First-principles data

1. Sn3HfO8 (tin hafnium oxide) [C222], with the lattice vectors of Sn3GeO8: HSE06 isotropic aggregate VS 2.502 km s⁻¹, θD from elastic constants 361.9 K
2. Ga2AlAs3 (gallium aluminum arsenide) [Cm]: MACE-MPA-0 (machine-learned potential) isotropic aggregate VS 2.668 km s⁻¹, θD from elastic constants 309.2 K
3. Ti3WRu3Co intermetallic [P4mm]: r2SCAN isotropic aggregate VS 3.341 km s⁻¹, θD from elastic constants 458.2 K
4. V5ReFe4 intermetallic [P4/mmm]: rVV10 isotropic aggregate VS 3.036 km s⁻¹, θD from elastic constants 436.1 K
5. RuNi2Pt2Pd [I4mm]: PET-OMat-S (machine-learned potential) isotropic aggregate VS 2.459 km s⁻¹, θD from elastic constants 342.8 K
6. Rb2Hg3Pb2S8 (rubidium mercury lead sulfide) [P-1]: PBEsol isotropic aggregate VS 1.157 km s⁻¹, θD from elastic constants 126.7 K
7. MoCo5Si4 [P4/mmm]: PBEsol isotropic aggregate VS 3.128 km s⁻¹, θD from elastic constants 474.5 K
8. TaCo intermetallic [Immm]: HSE06 isotropic aggregate VS 2.519 km s⁻¹, θD from elastic constants 349.1 K
9. BeCu2SiTeSe3 [Pm]: PET-OMat-S (machine-learned potential) isotropic aggregate VS 1.978 km s⁻¹, θD from elastic constants 236.8 K
10. Rb3NaAg2Bi2 [Pm]: PBEsol isotropic aggregate VS 1.115 km s⁻¹, θD from elastic constants 113.0 K
11. Ag2CuInS4 (silver copper indium sulfide) [Aem2]: PET-OMat-S (machine-learned potential) isotropic aggregate VS 1.460 km s⁻¹, θD from elastic constants 174.8 K
12. Pb5SSe2Te2 [R3m]: MACE-MPA-0 (machine-learned potential) isotropic aggregate VS 1.660 km s⁻¹, θD from elastic constants 174.2 K
13. CrAl3 [I4/mmm]: PBEsol isotropic aggregate VS 4.779 km s⁻¹, θD from elastic constants 649.3 K
14. Sc4SiPS2 [Cccm]: PET-OMat-S (machine-learned potential) isotropic aggregate VS 4.219 km s⁻¹, θD from elastic constants 524.0 K
15. ordered CaPb2Se1.5S1.5 [P2/m]: LDA isotropic aggregate VS 2.281 km s⁻¹, θD from elastic constants 257.5 K
16. manganese germanium nitride [P6_3/mmc]: HISS isotropic aggregate VS 5.077 km s⁻¹, θD from elastic constants 763.2 K
17. Sr3Fe2O4F2 [I4/mmm]: r2SCAN isotropic aggregate VS 2.801 km s⁻¹, θD from elastic constants 388.1 K
18. HfTi2MoC2N2 [C2], C2 ordered phase: PET-OMat-S (machine-learned potential) isotropic aggregate VS 4.471 km s⁻¹, θD from elastic constants 671.4 K
19. V2Pd3Pt3 intermetallic [Fmmm]: r2SCAN isotropic aggregate VS 2.654 km s⁻¹, θD from elastic constants 360.5 K
20. CaMgO4 (calcium magnesium oxide) [R-3], P-1 ordered phase, 50% dissimilar pairs: MACE-MPA-0 (machine-learned potential) isotropic aggregate VS 3.808 km s⁻¹, θD from elastic constants 560.0 K
21. MgAgAlSe3 (magnesium silver aluminum selenide) [Cm]: r2SCAN isotropic aggregate VS 1.971 km s⁻¹, θD from elastic constants 225.4 K
22. NbPt2 [Immm]: HSE06 isotropic aggregate VS 2.682 km s⁻¹, θD from elastic constants 356.8 K
23. ordered Hf0.25Zr0.5Ti0.25N [Fmmm]: MACE-MPA-0 (machine-learned potential) isotropic aggregate VS 3.984 km s⁻¹, θD from elastic constants 585.7 K
24. CaY2Au2AgIn3 [Ima2]: PET-MAD-S 1.6 (machine-learned potential) isotropic aggregate VS 1.869 km s⁻¹, θD from elastic constants 218.4 K